First-principles data

[GGA-PBE] 211 MAX phase Nb2AlC, neutral C self-interstitial (C_i), -0.75% biaxial strain in the (0001) plane of the ordered structure, 32-atom supercell: maximum displacement of a host atom from its unrelaxed position = 0.183 Å
[GGA-PBE] Sb3As (space group R-3m), neutral As self-interstitial (As_i), 32-atom simulation cell, +1.5% equibiaxial strain parallel to (0001): maximum displacement of a host atom from its unrelaxed position = 1.095 Å
[GGA-PBEsol] K (space group Fm-3m), neutral interstitial O atom (O_i), simulation box of 27 atoms: maximum displacement of a host atom from its unrelaxed position = 0.634 Å
[PBE+D3(BJ)] titanium sulfide TiS2 (space group P-3m1), neutral interstitial H atom (H_i), simulation box of 27 atoms: maximum displacement of a host atom from its unrelaxed position = 0.116 Å
[GGA-PBE] MoSi3C4 (space group P3m1), neutral C self-interstitial (C_i), simulation box of 32 atoms: maximum displacement of a host atom from its unrelaxed position = 0.388 Å
[GGA-PBEsol] CsCl-type CsBr (space group Pm-3m), neutral Br interstitial, 32-atom cell: maximum displacement of a host atom from its unrelaxed position = 0.772 Å
[GGA-PBEsol] Tl3Br2I (space group P-6m2), neutral O interstitial, 24-atom cell: maximum displacement of a host atom from its unrelaxed position = 0.909 Å
[r2SCAN meta-GGA] Sc4O3S3 (space group R32), neutral Sc self-interstitial (Sc_i), simulation box of 30 atoms: maximum displacement of a host atom from its unrelaxed position = 0.562 Å
[r2SCAN meta-GGA] barium strontium hafnium oxide BaSrHf2O6 (space group Cmmm), neutral O self-interstitial (O_i), simulation box of 30 atoms: maximum displacement of a host atom from its unrelaxed position = 0.532 Å
[GGA-PBE] GeSi3C3Sn (space group P3m1), neutral Sn self-interstitial (Sn_i), simulation box of 32 atoms: maximum displacement of a host atom from its unrelaxed position = 3.445 Å
[GGA-PBEsol] Li3VO4 (space group Pmn21), neutral Cu interstitial, 32-atom cell: maximum displacement of a host atom from its unrelaxed position = 1.806 Å
[GGA-PBEsol] In5GaP4As2 (space group P1), neutral P self-interstitial (P_i), simulation box of 24 atoms: maximum displacement of a host atom from its unrelaxed position = 1.279 Å
[r2SCAN meta-GGA] spinel CdIn2O4 (space group Fd-3m), neutral interstitial H atom (H_i), simulation box of 28 atoms: maximum displacement of a host atom from its unrelaxed position = 0.378 Å
[GGA-PBEsol] Hf3ZrO8 (space group I-42m), neutral O interstitial, 24-atom cell: maximum displacement of a host atom from its unrelaxed position = 0.646 Å
[GGA-PBE] Pb2SnS2Se (space group P3m1), neutral Pb interstitial, 24-atom cell: maximum displacement of a host atom from its unrelaxed position = 1.159 Å
[GGA-PBE] GeSi2N4 (space group Cc), neutral Si self-interstitial (Si_i), simulation box of 28 atoms: maximum displacement of a host atom from its unrelaxed position = 0.798 Å